Computed values

When SrSn2As2 [R-3m] is calculated with r2SCAN+rVV10, the density ρ is 5.73 g/cm³, the decomposition energy (negative if stable) is -30 meV per atom, the atomization energy per atom is 3.65 eV per atom and the DOS at EF is 0.02 per eV per atom. We ran DFT (PBEsol) on MnP-type nickel germanide and found that its shear modulus is 69 GPa and its elastic modulus is 180 GPa.